Calculated properties

r2SCAN+rVV10 run on K2MoO2S2 (space group C2/c) finished: calculated VBM–CBM gap = 2.19 eV
r²SCAN run on Ga5MoSc2 (space group I4mm, no. 107), (100) face, 9.2 Å thick layer finished: calculated VBM–CBM gap = 0.00 eV
PBEsol run on SnSeTe (space group C2/m), (100) surface, 17.5 Å film finished: calculated VBM–CBM gap = 0.00 eV
HISS run on CoMgGe (space group P4/nmm, no. 129) finished: calculated VBM–CBM gap = 0.00 eV
HISS+SOC run on LiCdBO3 (space group P-1), (001) surface, 11.0 Å film finished: calculated VBM–CBM gap = 5.21 eV
HSE06+D3 run on CdPSe2S (space group C2/m, no. 12) finished: calculated VBM–CBM gap = 2.33 eV
HSE06+D3(BJ) run on Bi4SSeTe4 (space group Cm, no. 8) finished: calculated VBM–CBM gap = 1.14 eV
PBEsol run on YCrO3 (space group Pnma), (001) surface, 10.4 Å film (remark: not the ground state) finished: calculated VBM–CBM gap = 0.39 eV